Simulation summary

1. non-crystalline SiO2 with 4.1 surface OH groups per square nanometer, H2 adsorbed on a full inhibitor layer of butylphosphonic acid (bound by BuPO3H2 + OH* → PC4H10O3* + H2O; 3.4 per nm²), 1.45 nm² periodic slab, gas held at 10 Pa: transition-state theory on HSE06-D3(BJ)//r2SCAN+rVV10 (remark: r2SCAN+rVV10 missed its lab check on layers' densities and losses; one patch of a glass that a learned potential made; the slab has a lower form) log10(equilibrium coverage) of the molecularly adsorbed species at 250 °C, as a fraction of sites and with reactions neglected -7.7
2. amorphous Si3N4 with 4.3 NH2 and 4.3 NH per nm², dichlorobis(cyclopentadienyl)hafnium adsorbed on a full inhibitor layer of acetic acid (bound by AcOH + NH2* → C2H3O2* + NH3; 4.3 per nm²), 1.16 nm² cell, gas at 10 Pa: transition-state theory on HSE06-D3(BJ)//r2SCAN+rVV10 (remark: not checked against measurements; one patch of a glass that a learned potential made; the slab has a lower form; with estimated vibrations) log10(equilibrium coverage) of the molecularly adsorbed species at 250 °C, as a fraction of sites and with reactions neglected -5.4
3. non-crystalline Al2O3 with 7.2 surface OH groups per square nanometer, bis(ethylcyclopentadienyl)ruthenium adsorbed on a full inhibitor layer of aniline (bound by aniline + OH* → C6H6N* + H2O; 4.5 per nm²), less one molecule per cell,, 1.11 nm² periodic slab, gas held at 10 Pa: transition-state theory on rev-vdW-DF2//r2SCAN+rVV10 (remark: not checked against measurements; crowded by its periodic images; one patch of a glass that a learned potential made; the slab has a lower form; with estimated vibrations) log10(equilibrium coverage) of the molecularly adsorbed species at 250 °C, as a fraction of sites and with reactions neglected -8.8
4. amorphous HfO2 with 6.7 OH per nm², tetrakis(dimethylamido)hafnium adsorbed on a full inhibitor layer of hexanethiol (bound by HexSH + OH* → C6H13S* + H2O; 4.2 per nm²), less one molecule per cell,, 1.19 nm² cell, gas at 10 Pa: transition-state theory on HSE06-D3(BJ)//r2SCAN+rVV10 (remark: not checked against measurements; one patch of a glass that a learned potential made; the reference layer relaxed to a lower form; with estimated vibrations) log10(equilibrium coverage) of the molecularly adsorbed species at 250 °C, as a fraction of sites and with reactions neglected -8.4
5. clean (111) surface of copper, Mo(CO)6 adsorbed, 0.88 nm² periodic slab, gas held at 10 Pa: transition-state theory on optB88-vdW//r2SCAN+rVV10 (remark: not checked against measurements) log10(equilibrium coverage) of the molecularly adsorbed species at 250 °C, as a fraction of sites and with reactions neglected -13.4
6. bare Ru(0001), butanethiol adsorbed, 1.01 nm² cell, gas at 10 Pa: transition-state theory on r2SCAN+rVV10 log10(equilibrium coverage) of the molecularly adsorbed species at 250 °C, as a fraction of sites and with reactions neglected 0.0
7. amorphous TiO2 with 4.1 OH per nm², MoCl5 adsorbed on a full inhibitor layer of acetic acid (bound by AcOH + OH* → C2H3O2* + H2O; 4.1 per nm²), less one molecule per cell,, 1.46 nm² cell, gas at 10 Pa: transition-state theory on HSE06-D3(BJ)//r2SCAN+rVV10 (remark: not checked against measurements; one patch of a glass that a learned potential made; with estimated vibrations) log10(equilibrium coverage) of the molecularly adsorbed species at 400 °C, as a fraction of sites and with reactions neglected -4.8
8. 4H-SiC(0001) surface with one OH group bonded to each topmost Si, tetrakis(dimethylamido)hafnium adsorbed, 0.98 nm² periodic slab, gas held at 10 Pa: transition-state theory on r2SCAN+rVV10 (remark: not checked against measurements; on the hexagonally stacked one of this polytype's two terraces) log10(equilibrium coverage) of the molecularly adsorbed species at 250 °C, as a fraction of sites and with reactions neglected -10.1
9. bare W(110), methoxo(methyl)bis(methylcyclopentadienyl)hafnium adsorbed on a full inhibitor layer of (dimethylamino)trimethylsilane (bound by SiMe3(NMe2) → SiC5H14N* + ½ H2; 2.0 per nm²), 1.48 nm² cell, gas at 10 Pa: transition-state theory on r2SCAN+rVV10 (remark: not checked against measurements; with estimated vibrations) log10(equilibrium coverage) of the molecularly adsorbed species at 250 °C, as a fraction of sites and with reactions neglected -9.9
10. clean TiN(100), butylamine adsorbed, 1.16 nm² periodic slab, gas held at 10 Pa: transition-state theory on rev-vdW-DF2//r2SCAN+rVV10 (remark: not checked against measurements) log10(equilibrium coverage) of the molecularly adsorbed species at 250 °C, as a fraction of sites and with reactions neglected -3.1
11. Si0.5Ge0.5(100)-(2×1) with the dangling bond of each dimer atom saturated by one H, butanethiol adsorbed, 1.22 nm² periodic slab, gas held at 10 Pa: transition-state theory on r2SCAN+rVV10 (remark: not checked against measurements; one random arrangement of the alloy) log10(equilibrium coverage) of the molecularly adsorbed species at 250 °C, as a fraction of sites and with reactions neglected -9.5
12. a-WO3 with 4.1 OH/nm² (W native oxide model), bis(cyclopentadienyl)dimethylhafnium adsorbed, 1.46 nm² periodic slab, gas held at 10 Pa: transition-state theory on r2SCAN+rVV10 (remark: not checked against measurements; one patch of a glass that a learned potential made) log10(equilibrium coverage) of the molecularly adsorbed species at 250 °C, as a fraction of sites and with reactions neglected -5.7
13. wz-CoO(0001) with 5.7 bridging OH nm⁻², as a model of the native oxide on cobalt, MoCl5 adsorbed on a full inhibitor layer of acetic acid (bound by AcOH + OH* → C2H3O2* + H2O; 5.7 per nm²), 1.40 nm² periodic slab, gas held at 10 Pa: transition-state theory on rev-vdW-DF2//r2SCAN+rVV10 (remark: not checked against measurements; its electronic state is in doubt; the adsorbed precursor is ionized, so this holds only at about one per cell; this method nearly closes the oxide's gap; with estimated vibrations) log10(equilibrium coverage) of the molecularly adsorbed species at 400 °C, as a fraction of sites and with reactions neglected -6.6
14. hydroxylated m-ZrO2(-111) surface (4.5 bridging OH/nm²), bis(ethylcyclopentadienyl)ruthenium adsorbed on a full inhibitor layer of 3-hexyne (bound by hexyne + H* → C6H11*; 3.0 per nm²), 1.33 nm² periodic slab, gas held at 10 Pa: transition-state theory on optB88-vdW//r2SCAN+rVV10 (remark: not checked against measurements; with estimated vibrations) log10(equilibrium coverage) of the molecularly adsorbed species at 250 °C, as a fraction of sites and with reactions neglected -6.4